Simulation summary

At the r²SCAN level, the (011) surface of Zr₃NiPt₂ZnAl₂ (Amm2) (outermost layer a half layer of Zn, subsurface Pt) shows a work function of 4.5 eV.

At the r²SCAN level, the (101) surface of Fe₅B₃ (I4/mcm) (outermost layer Fe, subsurface B and Fe) shows a work function of 4.4 eV.

According to r²SCAN, the (21̄1̄1) surface of Ti₆ON₂ (P3̄1m) (outermost layer 3 Ti, subsurface ON₂) has a work function of 4.0 eV.

At the r²SCAN level, the (001) surface of Y₂MnZnC (P4/mmm) (outermost layer Y₂C, subsurface MnZn) shows a work function of 3.0 eV.

At the r²SCAN level, the (100) surface of PrCoSb₂ (P4/nmm) (outermost layer PrCoSb₂, subsurface PrCoSb₂) shows a work function of 3.8 eV.

At the r²SCAN level, the (0001) surface of Mn₂GeC (P6₃/mmc) (outermost layer Mn, subsurface C) shows a work function of 4.2 eV.

At the r²SCAN level, the (101̄0) surface of CaNiAl₉ (P6₃/mmc) (outermost layer a half layer of Ca, subsurface Al) shows a work function of 3.2 eV.

At the r²SCAN level, the (112) surface of BaPtGa₃ (I4mm) (outermost layer Pt, subsurface BaGa₂) shows a work function of 3.3 eV.

At the r²SCAN level, the (101̄0) surface of GdCd₂ (P6/mmm) (outermost layer Cd, subsurface Gd) shows a work function of 4.2 eV.

According to r²SCAN, the (001) surface of NP-LaPdSn (outermost layer PdSn, subsurface La) has a work function of 4.1 eV.

According to r²SCAN, the (111) surface of UAu2In (Fm-3m) (ending in In over Au) has a work function of 4.3 eV.

At the r²SCAN level, the (101̄0) surface of 4H-BaRuO₃ (P6₃/mmc) (outermost layer 2 O, subsurface BaRu₂) shows a work function of 4.1 eV.

At the r²SCAN level, the (10-11) surface of PdVS2 (P-6m2) (ending in Pd over S) shows a work function of 5.4 eV.

According to r²SCAN, the (112̄0) surface of Zr₆CuTe₂ (P6̄2m) (outermost layer 2 Zr, subsurface CuTe₂) has a work function of 3.0 eV.

At the r²SCAN level, the (100) surface of LaMg₂Ni₂ (C2/m) (outermost layer a half layer of La, subsurface Mg) shows a work function of 2.5 eV.

According to r²SCAN, the (100) surface of Ti₅Si₄ (Pnma) (outermost layer Si, subsurface Ti₃Si₂) has a work function of 3.9 eV.

At the r²SCAN level, the (10-11) surface of γ2-Mn5Al8 (R3m) (ending in Al over 2 Al) shows a work function of 4.3 eV.

At the r²SCAN level, the (110) surface of Cr₃SnN (P4̄m2) (outermost layer a half layer of Cr, subsurface CrSnN) shows a work function of 4.1 eV.

According to r²SCAN, the (100) surface of Cr3IrN (Pm-3m) (ending in CrIr over Cr2N) has a work function of 4.2 eV.

At the r²SCAN+rVV10 level, the (105) surface of BaCdSb₂ (I4/mmm) (outermost layer Cd, subsurface Sb) shows a work function of 3.1 eV.

According to r²SCAN, the (130) surface of ZnTi₆N₄ (Cmcm) (outermost layer 2 Zn, subsurface 3 Ti) has a work function of 3.5 eV.

At the r²SCAN level, the (010) surface of SrRuO3 (C2221) (ending in 2 O over Sr) shows a work function of 4.3 eV. As measured, SrRuO3 (perovskite, Pnma) has a work function of 5.2 eV.

At the r²SCAN+rVV10 level, the (100) surface of Ba₆Sn₂NF (Fm3̄m) (outermost layer Ba, subsurface 2 Sn) shows a work function of 2.9 eV.

At the r²SCAN level, the (0001) surface of Y₁₀NiAl₃ (P6₃/mmc) (outermost layer 3 Y, subsurface Y₃NiAl₃) shows a work function of 2.9 eV.

According to r²SCAN, the (010) surface of α-NbPt₃ (outermost layer 2 Pt, subsurface NbPt) has a work function of 5.1 eV.

According to r²SCAN, the (001) surface of BaPt₂Sn₂ (P2₁/m) (outermost layer a half layer of Ba, subsurface Sn) has a work function of 1.9 eV.

At the r²SCAN level, the (0001) surface of CaNi₃ (R3̄m) (outermost layer Ca, subsurface 3 Ni) shows a work function of 2.1 eV.

At the r²SCAN level, the (010) surface of Ti₄GaC₂ (Cmcm) (outermost layer Ti, subsurface Ga) shows a work function of 3.7 eV.

At the r²SCAN level, the (10-10) surface of Y3PdPt2In3 (P-62m) (ending in YPdIn over In) shows a work function of 3.8 eV.

At the r²SCAN level, the (101) surface of LiCa₂InGe₂ (Pnma) (outermost layer Li, subsurface LiGe) shows a work function of 3.1 eV.

At the r²SCAN level, the (111) surface of Heusler ScPd2Sn (Fm-3m) (ending in Sc over Pd) shows a work function of 2.8 eV.

At the r²SCAN level, the (001) surface of Fe2MnGa (I4/mmm) (ending in MnGa over 2 Fe) shows a work function of 4.4 eV.